Computed values

When a surface N atom (bonded to 3 Ga, and to Mo of the adsorbate; 0.1 Å above the adsorbate-free surface's top heavy atom; one of 2 alike) beside the adsorbed product of the step MoO2Cl2 → MoO2Cl* + Cl* on clean GaN(10-10) (adsorbate coverage of 1.01 per nm²) is calculated with r2SCAN+rVV10 (remark: the product may have lower forms), the N-Ga bond length (min) is 1.89 Å, the d_max(N–Ga) is 2.02 Å and the N–Mo(ads) bond length is 2.31 Å.